DFT results

[rev-vdW-DF2] CHOH* on Rh(111) at an EtCp precoverage of 1.9 nm⁻², A = 1.57 nm²: shortest bond from adsorbate C to surface Rh = 2.05 Å, C-H bond length within the adsorbate = 1.11 Å, C-O bond length within the adsorbate = 1.37 Å, O-H bond length within the adsorbate = 0.99 Å